Computed values

With a mean-field microkinetic model on optB88-vdW//rev-vdW-DF2 (worse than guessing on published processes), we obtain for thermal ALD of Pt on Pt(111) from PtF6, then chd (doses: 10 Pa for 2 s then 100 Pa for 10 s, with 5 s purges, chd: 1,3-cyclohexadiene) (remark: this model missed its lab check; no growth of Pt; that may be false, as this functional puts deposition too far uphill) a net Pt loading per cycle at T = 200 °C of 0.00 atoms/nm².